## Cs2SnBiAs (space group Ima2)
HSE06 hybrid DFT results
theoretical smallest valence-to-conduction band separation at the same k-point: 1.32 eV

## La5Mg (space group C2/m)
r2SCAN meta-GGA results
net magnetic moment μ: 0.00 Bohr magnetons per atom

## LaInTe2 (space group R-3m)
r2SCAN, of the electrons alone, at long wavelengths results
birefringence magnitude: 0.123
refractive index (RI): 3.135

## LuAlCO (space group P63mc)
r2SCAN meta-GGA results
average volume per atom: 12.7 Å³/atom

## ZrNi3H4 (space group P-43m)
r2SCAN meta-GGA results
average volume per atom: 8.2 Å³/atom

## GaP
HSE06 hybrid DFT results
theoretical E_gap: 2.28 eV
lab value: band gap 2.25 eV (zincblende, indirect)

## LiB3 (space group I-4m2)
HSE06 hybrid DFT results
theoretical E_gap: 1.35 eV

## ThIrB (space group P213)
r2SCAN meta-GGA results
E_form: -0.69 eV atom⁻¹